First-principles data

Q: What does r2SCAN give for the (100) surface of MgLaGa2Al in I-4m2 (8.6 Å film)?
A: The theoretical band gap is 0.0 eV.

Q: What does HSE12 give for the (001) surface of La2Sb in Pnma (21.0 Å film)?
A: The theoretical band gap is 0.0 eV.
In experiments on bulk La2Sb (I4/mmm), the band gap is 0 eV (a metal, no gap).

Q: What does vdW-DF give for cubic TiFe2Rh (110) in F-43m (4.2 Å film) (remark: doubtful)?
A: The theoretical band gap is 0.0 eV.

Q: What does HISS+SOC give for tetragonal Fr2VOF5 (100) in I4mm (9.5 Å film)?
A: The theoretical band gap is 5.4 eV.

Task: estimate the HSE06 result for orthorhombic Hf3Nb3B4 in Amm2.
Answer: theoretical band gap 0.0 eV

Q: What does HSE12s give for a (001)-oriented film of Mg2Pd2Ga3 (about 12 Å thick (on the ordered crystal's own axes), with Zn for the outermost Ga)?
A: The theoretical band gap is 0.0 eV.

Task: estimate the r2SCAN result for a (100) film of HfWTi2O8 (about 10 Å thick ({100} on the underlying tetragonal axes), with S for the outermost O) (remark: doubtful: the gap is so narrow that the bands may be crossed or inverted).
Answer: theoretical band gap 0.1 eV

Task: estimate the HSE06 result for the (001) surface of HfCrAl4 in Pmma (6.6 Å film).
Answer: theoretical band gap 0.0 eV

Task: estimate the LDA result for tetragonal BaCuBi (110) in I41md (6.6 Å film).
Answer: theoretical band gap 0.6 eV

Q: What does HSE06 give for Cd6ZnHg3Se2Te8 in Pm?
A: The theoretical band gap is 0.7 eV.

Task: estimate the PBEsol result for tetragonal TiRhPtAu (100) in I-4m2 (5.9 Å film).
Answer: theoretical band gap 0.0 eV

Task: estimate the HSE12s result for orthorhombic BaSr2Pd in Cmcm.
Answer: theoretical band gap 0.0 eV

Task: estimate the PBEsol result for tetragonal VCoPtPd (100) in I-4m2 (5.6 Å film) (remark: doubtful).
Answer: theoretical band gap 0.0 eV

Task: estimate the r2SCAN-L result for LuNbSi in P4/nmm.
Answer: theoretical band gap 0.0 eV

Task: estimate the HSE06 result for tetragonal CdHgZn2Te4 in I-4.
Answer: theoretical band gap 1.3 eV

Task: estimate the GAM result for a (001)-oriented film of NiPt (about 8 Å thick, with Co for the outermost Ni).
Answer: theoretical band gap 0.0 eV